First-principles data

According to HSE06 hybrid DFT, TlBiF6 (thallium bismuth fluoride) (space group P-31c, trigonal) has a calculated min. direct gap of 4.16 eV, a bandgap calculated with spin–orbit coupling (SOC) of 3.75 eV and a calculated SOC-corrected minimum direct gap of 3.96 eV. According to HSE06 hybrid DFT, C12H13BN8 (space group P2_1, monoclinic) has a calculated min. direct gap of 5.17 eV and a bandgap calculated with spin–orbit coupling (SOC) of 5.16 eV. According to HSE06 hybrid DFT, Cs3Dy2ScTe6 (cesium dysprosium scandium telluride) (space group C2/m, monoclinic) (remark: 4f levels left out) has a calculated min. direct gap of 2.44 eV, a bandgap calculated with spin–orbit coupling (SOC) of 1.47 eV and a calculated SOC-corrected minimum direct gap of 2.15 eV. According to HSE06 hybrid DFT, C2H3Cd2N3O5S (space group C2/c, monoclinic) has a calculated min. direct gap of 5.40 eV and a bandgap calculated with spin–orbit coupling (SOC) of 5.40 eV. According to r2SCAN+rVV10, Sr11InSb9 (strontium indium antimonide) (space group Iba2, orthorhombic) has a calculated min. direct gap of 1.28 eV and a bandgap calculated with spin–orbit coupling (SOC) of 1.07 eV. According to HSE06 hybrid DFT, BaRuCl6 (space group C2/c) has a calculated min. direct gap of 1.95 eV. At the HSE06 hybrid DFT level, C10H16ClN2S4Sb (space group P-1, triclinic) shows a calculated min. direct gap of 3.63 eV, a bandgap calculated with spin–orbit coupling (SOC) of 3.55 eV and a calculated SOC-corrected minimum direct gap of 3.60 eV. At the HSE06 hybrid DFT level, C4H4Cl6Ga2N2 (space group P2_1/c, monoclinic) shows a calculated min. direct gap of 4.09 eV and a bandgap calculated with spin–orbit coupling (SOC) of 4.04 eV. At the HSE06 hybrid DFT level, Ba2YScS5 (barium yttrium scandium sulfide) (space group Cmc2_1, orthorhombic) shows a calculated min. direct gap of 2.97 eV and a bandgap calculated with spin–orbit coupling (SOC) of 2.72 eV. At the HSE06 hybrid DFT level, LiPuSnCl6 (lithium plutonium tin chloride) (space group P-31c, trigonal) shows a calculated min. direct gap of 3.31 eV. According to HSE06 hybrid DFT, CuCr2O4H (space group P-6m2, hexagonal) has a calculated min. direct gap of 3.75 eV. According to HSE06 hybrid DFT, C12H9NO3S2 (space group P-1, triclinic) has a calculated min. direct gap of 2.80 eV and a bandgap calculated with spin–orbit coupling (SOC) of 2.77 eV.